DFT results

Bi5S3SbTe6, point defect Bi_{S}^{0} (site 2 of 3) in a sheet, 30-atom cell
functional: r2SCAN
remark: doubtful
work function: 5.3 eV

YZrB4 (P6/mmm), (11-20) surface, 6.4 Å film
functional: SG4
work function: 3.3 eV

Ti6RuCu5 (Cmm2), (010) surface, 13.1 Å film
functional: r2SCAN+rVV10
work function: 4.4 eV

Ag-Sn compound Ag4Sn (I4/m), (101) surface plane, 3.5 Å film
functional: LDA
remark: doubtful
work function: 4.8 eV

vanadium cobalt nickel silicide V3CoNi2Si3 (P3m1), (11-20) surface plane, 3.7 Å film
functional: r2SCAN+rVV10
remark: doubtful: the run may have ended in a false, metastable or unconverged electronic or spin state
work function: 4.6 eV

Ca2O2Cl3 (C2/m), (010) surface, 6.0 Å film
functional: PBEsol
work function: 5.9 eV

Zr2WGe2 (P4/mbm), (100) surface, 13.6 Å film
functional: TASK
work function: 3.6 eV

Cl4KOOs, nanosheet
functional: PBEsol
work function: 6.6 eV

Ni-In compound Ni7In3 (C2/m), (010) surface plane, 5.7 Å film
functional: r2SCAN
work function: 4.5 eV

La-Pd-Sn compound La2Pd6Sn (P-3m1), (10-11) surface plane, 15.4 Å film
functional: r2SCAN
work function: 2.8 eV

Ga5InSe5Te, point defect Va_{Ga}^{0} (site 4 of 5) in a sheet, 36-atom cell
functional: r2SCAN+rVV10
remark: doubtful
work function: 5.5 eV

Fe-Pt-Ni compound FePtNi2 (I4/mmm), (100) surface plane, 3.6 Å film
functional: BEEF-vdW
work function: 5.1 eV

nickel antimonide Ni8Sb (I4/mmm), (001) surface plane, 3.6 Å film
functional: PBEsol
work function: 4.9 eV

Hf2Se2Te4Ti, point defect Ti_{Te}^{0} (next to 3 Hf) in a sheet, 27-atom cell
functional: r2SCAN+SOC
remark: doubtful
work function: 4.3 eV

Hf-Pd-Au compound HfPdAu2 (Pmmn), (001) surface plane, 10.0 Å film
functional: HSE06
work function: 4.5 eV

Ag-Cu-Al compound AgCu3Al3 (R3m), (11-20) surface plane, 4.1 Å film
functional: LDA
remark: doubtful: the cells may differ in a second way, such as a distortion that only some of them made, so their differences needn't come from the stated change
work function: 4.6 eV